According to r²SCAN+rVV10, Bi₂CaO₆ (space group No. 162) has a shear modulus G of 45 GPa and an elastic modulus of 117 GPa. According to r²SCAN+rVV10, PdP4F12 (space group I-43m) has a shear modulus G of 7 GPa and an elastic modulus of 18 GPa. According to r²SCAN+U, VO (space group Pmmn) has a shear modulus G of 105 GPa and an elastic modulus of 264 GPa. At the r²SCAN+rVV10 level, Sr₄LiSbS₃ (space group No. 194) shows a shear modulus G of 34 GPa and an elastic modulus of 82 GPa. According to r2SCAN meta-GGA, yttrium oxytungstate (space group No. 15) has a shear modulus G of 56 GPa and an elastic modulus of 146 GPa. According to r2SCAN meta-GGA, RuOF2 (space group Cmmm) has a shear modulus G of 37 GPa and an elastic modulus of 94 GPa. According to r²SCAN+rVV10, ordered In₀.₅Ga₀.₅Sb₀.₅As₀.₅ (space group No. 156) has a shear modulus G of 31 GPa and an elastic modulus of 79 GPa. According to DFT (PBEsol), Cd₈V₁₆C₁₁ (space group No. 166) has a shear modulus G of 98 GPa and an elastic modulus of 245 GPa. According to r2SCAN meta-GGA, Bi₂Ca₄O (space group No. 122) has a shear modulus G of 12 GPa and an elastic modulus of 33 GPa. According to r2SCAN meta-GGA, HfTiNbSnB5 (space group P-6m2) has a shear modulus G of 150 GPa and an elastic modulus of 359 GPa. At the r2SCAN meta-GGA level, Sn₂Ga₂S₅ (space group No. 33) shows a shear modulus G of 17 GPa and an elastic modulus of 42 GPa. At the r2SCAN meta-GGA level, SnPd₆La (space group No. 225) shows a shear modulus G of 50 GPa and an elastic modulus of 133 GPa.